[DFT-r2SCAN] Ba₂BiNbO₆ [R-3], -2% isotropic strain within the (0001) plane: out-of-plane strain normal to (0001) = 2.274 %
[DFT-r2SCAN] K₂CaMg₂Te₄ [C2/m] (remark: without LO-TO splitting): highest Γ-point phonon frequency = 300 cm-1
[optB88-vdW] Rb2YScS4 [P-3m1]: ΔEf = -2.15 eV atom⁻¹
[DD-r²SCANH] CsLaTe2 [P63/mmc]: calculated Eg (direct) = 3.242 eV
[DFT-r2SCAN] SnPbGe₂Si₂ [P-1]: ΔEf = 0.16 eV atom⁻¹
[DFT-PBEsol] Hf2N2S [I4/mmm]: maximum phonon frequency at Γ (simulation cell) = 788.6 cm-1
[DFT-r2SCAN] In5AsP2SO2 [Pmm2]: crystal density = 4.674 g/cc, nearest-neighbor distance averaged over all atoms = 2.299 Å, unit-cell edge length a = 3.917 Å, unit-cell edge length b = 12.32 Å, c-axis length = 5.706 Å, average bond length from As to its 4 closest atoms = 2.607 Å
[DFT-PBEsol] ZnGeO₃ ilmenite: crystal density = 6.214 g/cc, nearest-neighbor distance averaged over all atoms = 1.904 Å, unit-cell edge length a = 4.987 Å, average bond length from Zn to its 6 closest atoms = 2.145 Å [experiment: a = 4.957, c = 13.86 Å (ilmenite type, high-pressure phase)]
[AM05+U] InGeS [P4/nmm], lattice fixed to that of YGeS: calculated Eg = 0.00 eV
[DFT-HSE06] WMoIrNi [Pmmm] (remark: without LO-TO splitting): highest Γ-point phonon frequency = 234 cm-1
[DFT-PBEsol] ordered Cs₀.₅Rb₁.₅KAs [P3m1], -2% [0001] uniaxial strain: lowest optical phonon frequency at Γ (imaginary shown as negative) = 37.45 cm-1
[TASK] NaAlSe₂ [I-42d]: calculated Eg (direct) = 5.132 eV
[DFT-PBEsol] Ca6MgCd3Ga2 [I4mm]: ΔEf = -0.35 eV atom⁻¹
[PET-MAD-S 1.6 (machine-learned potential)] ordered Mg₀.₅Hg₀.₂₅Zn₀.₂₅Se [P-4m2]: bulk modulus B0 = 50 GPa
[r²SCAN+D3(BJ)] ordered Cs₀.₅Li₀.₅CuBr₂ [I222] (remark: doubtful: it includes the strain energy of another functional's geometry): ΔEf = -1.22 eV atom⁻¹
[DFT-PBEsol] Li₂LaBiSe₃S [Pm]: hole effective mass (harmonic mean over directions) = 0.455 m_0, Hill-averaged shear modulus GH = 19.87 GPa, VRH-averaged elastic modulus E = 50.96 GPa, maximum phonon frequency at Γ (simulation cell) = 252.2 cm-1, Li₂LaBiSe₄–Li₂LaBiS₄ mixing energy (P2/m endmembers as reference) = -4.137 meV atom⁻¹, isotropic Poisson ratio (VRH) = 0.282
[DFT-PBEsol] WCuAl₂ [P4/mmm]: elastic stiffness c13 = 141.9 GPa, elastic stiffness c33 = 236.7 GPa, elastic stiffness c44 = 110.3 GPa, isotropic Poisson ratio (VRH) = 0.309, longitudinal sound speed in the polycrystalline material = 5.467 km/s, polycrystalline transverse sound velocity = 2.872 km/s
[CHGNet 0.3.0 (machine-learned potential)] Cu3Au-type VPt₃, +3% [001] uniaxial strain, lateral dimensions fixed (remark: without LO-TO splitting): highest Γ-point phonon frequency = 115 cm-1
[DFT-PBEsol] ScInGaAl [Pmmm]: average volume per atom = 18.5 Å^3/atom
[DFT-r2SCAN] ordered InAs₀.₂₅Sb₀.₇₅ [P-4m2]: elastic stiffness c44 = 29.84 GPa, isotropic Poisson ratio (VRH) = 0.288, empirical Vickers hardness estimate = 3.463 GPa, longitudinal sound speed in the polycrystalline material = 3.716 km/s, polycrystalline transverse sound velocity = 2.029 km/s, Debye characteristic temperature from elastic data = 209.0 K
[HLE16] BaCa₂SeO₆ [R-3]: ε∞ (isotropic average) = 3.322, long-wavelength index of refraction (isotropic average) = 1.823, Δn (ne − no) = 0.003
[DFT (LDA)] TaNb2N [C2/m] (remark: doubtful: it includes the strain energy of another functional's geometry): ΔEf = -0.81 eV atom⁻¹
[r²SCAN+D3(BJ)] hexagonal Sb₂Te [P-3m1], +0.75% isotropic strain within the (10-10) plane: c-axis length = 17.89 Å, crystal density = 6.421 g/cc, nearest-neighbor distance averaged over all atoms = 2.975 Å, smallest first-neighbour distance of antimony = 2.905 Å, longest Sb–neighbour distance in the first coordination sphere = 3.170 Å, out-of-plane strain normal to (10-10) = -0.617 % [experiment: unstrained Sb2Te (trigonal, P-3m1): a = 4.274, c = 17.652 Å]
[DD-RSH-CAM] BeGePAs [I2₁2₁2₁]: calculated Eg = 1.43 eV